Formula & Space group & Method & Bulk modulus [GPa] \\
\hline
rhombohedral Zr$_8$C$_4$O$_3$ & #166 & r²SCAN & 195 \\